Computed values

At the r²SCAN level, a free-standing 1.52 nm diameter [100] nanowire of ScAl (Pm-3m, #221) (32 atoms per unit cell, composition Al16Sc16) shows a N_broken/N_bulk for bonds no longer than 3.51 Å in the ideal cut of 19 % and a fraction of atoms with CN < CN_bulk in the ideal bulk-truncated structure of 62 %.